Formula	Theory	Sc-F bond length in the first product (bond formed by the reaction) [Å]	First-product Mayer bond order for the newly created Sc–F bond	Hirshfeld charge of Sc in the first product [e]	r_Si–Br (new bond in product 2) [Å]	Mayer bond order between the newly bonded Si and Br atoms in the second product	Charge on the silicon centre in the second product by Hirshfeld partitioning [e]
metathesis reaction ScBr₃ + SiF₄ → ScBr₂F + SiBrF₃ in the gas phase	ωB97X-D3(BJ)	1.82	0.98	0.73	2.16	1.27	0.56